Compound & Symmetry & System & Theory & Displacement of Er from the lattice site [Å] \\
\hline
4H-SiC & P63mc & Er on C's site, 4H polytype, quasi-cubic (k) C site, charge +3, Er relaxed off the site, like an interstitial beside a vacancy & r2SCAN & 1.03 \\